DFT results

r²SCAN+rVV10 run on Ti2CBi (space group Pmmn) finished: electron occupation of the 6p subshell per bismuth atom = 3.5, occupied Bi 6p band center relative to the Fermi level = -2.82 eV
r2SCAN run on Al16Rh7Ti6 (space group Fm-3m) finished: electron occupation of the 3d subshell per titanium atom = 2.9, occupied Ti 3d band center relative to the Fermi level = -1.16 eV, electron occupation of the 4d subshell per rhodium atom = 8.5, occupied Rh 4d band center relative to the Fermi level = -3.13 eV, electron occupation of the 3p subshell per aluminum atom = 2.2, occupied Al 3p band center relative to the Fermi level = -3.52 eV
r2SCAN run on Zn3Pd2CoHf3 (space group P-62m) finished: electron occupation of the 5d subshell per hafnium atom = 3.3, occupied Hf 5d band center relative to the Fermi level = -2.87 eV, electron occupation of the 3d subshell per cobalt atom = 7.9, occupied Co 3d band center relative to the Fermi level = -2.66 eV, electron occupation of the 4d subshell per palladium atom = 9.3, occupied Pd 4d band center relative to the Fermi level = -3.96 eV
r2SCAN run on Ba5Ge2 (space group C2/c) finished: electron occupation of the 5p subshell per barium atom = 6.0, occupied Ba 5p band center relative to the Fermi level = -14.58 eV, electron occupation of the 4s subshell per germanium atom = 1.8, occupied Ge 4s band center relative to the Fermi level = -7.57 eV, electron occupation of the 4p subshell per germanium atom = 4.3, occupied Ge 4p band center relative to the Fermi level = -1.38 eV
r2SCAN run on Al5GaRu6 (space group Immm) finished: electron occupation of the 4d subshell per ruthenium atom = 7.6, occupied Ru 4d band center relative to the Fermi level = -2.12 eV, electron occupation of the 4s subshell per gallium atom = 0.9, occupied Ga 4s band center relative to the Fermi level = -7.50 eV, electron occupation of the 4p subshell per gallium atom = 2.1, occupied Ga 4p band center relative to the Fermi level = -3.81 eV
r²SCAN+rVV10 run on K3Sc2USe6 (space group C2/m) finished: electron occupation of the 3p subshell per potassium atom = 6.0, centroid of the occupied K 3p PDOS (E_VBM = 0) = -15.00 eV, electron occupation of the 3d subshell per scandium atom = 1.6, electron occupation of the 6d subshell per uranium atom = 2.0, electron occupation of the 5f subshell per uranium atom = 3.2, centroid of the occupied U 5f PDOS (E_VBM = 0) = -0.23 eV
r2SCAN run on InZn2Mg2 (space group Cmmm) finished: electron occupation of the 3d subshell per zinc atom = 10, occupied Zn 3d band center relative to the Fermi level = -7.80 eV, electron occupation of the 5s subshell per indium atom = 1.6, occupied In 5s band center relative to the Fermi level = -5.68 eV, electron occupation of the 5p subshell per indium atom = 3.2, occupied In 5p band center relative to the Fermi level = -3.09 eV
r2SCAN run on AlAgFr2F6 (space group Fm-3m) finished: electron occupation of the 4d subshell per silver atom = 10, centroid of the occupied Ag 4d PDOS (E_VBM = 0) = -0.52 eV, electron occupation of the 3p subshell per aluminum atom = 0.5, centroid of the occupied Al 3p PDOS (E_VBM = 0) = -4.14 eV, electron occupation of the 2p subshell per fluorine atom = 5.7, centroid of the occupied F 2p PDOS (E_VBM = 0) = -2.45 eV
r²SCAN+rVV10 run on Cd3Cs2Te4 (space group Ibam) finished: electron occupation of the 5p subshell per cesium atom = 6.0, centroid of the occupied Cs 5p PDOS (E_VBM = 0) = -8.53 eV, electron occupation of the 4d subshell per cadmium atom = 10, centroid of the occupied Cd 4d PDOS (E_VBM = 0) = -8.20 eV, electron occupation of the 5s subshell per tellurium atom = 1.9, centroid of the occupied Te 5s PDOS (E_VBM = 0) = -10.31 eV
r2SCAN run on RuCo2ScB (space group P4/mmm) finished: electron occupation of the 2p subshell per boron atom = 2.7, occupied B 2p band center relative to the Fermi level = -4.17 eV
r2SCAN run on InZn5Pt6 (space group Immm) finished: electron occupation of the 5p subshell per indium atom = 2.6, occupied In 5p band center relative to the Fermi level = -4.70 eV
r2SCAN run on In3Pt (space group Pnma) finished: electron occupation of the 5d subshell per platinum atom = 9.0, occupied Pt 5d band center relative to the Fermi level = -3.89 eV, electron occupation of the 5s subshell per indium atom = 1.1, occupied In 5s band center relative to the Fermi level = -5.72 eV, electron occupation of the 5p subshell per indium atom = 1.9, occupied In 5p band center relative to the Fermi level = -3.98 eV
r2SCAN run on Al2NiZr3N (space group Fd-3m) finished: electron occupation of the 2p subshell per nitrogen atom = 4.0, occupied N 2p band center relative to the Fermi level = -4.87 eV
r2SCAN run on GaIrV2 (space group Immm) finished: electron occupation of the 4p subshell per gallium atom = 2.5, occupied Ga 4p band center relative to the Fermi level = -4.01 eV
r2SCAN run on DyPtGa (space group Pnma) finished: electron occupation of the 4p subshell per gallium atom = 2.3, occupied Ga 4p band center relative to the Fermi level = -2.96 eV
r2SCAN run on Al3Cu2FeZr2Sc (space group Amm2) finished: electron occupation of the 3d subshell per copper atom = 9.6, occupied Cu 3d band center relative to the Fermi level = -3.53 eV, electron occupation of the 3p subshell per aluminum atom = 2.5, occupied Al 3p band center relative to the Fermi level = -2.89 eV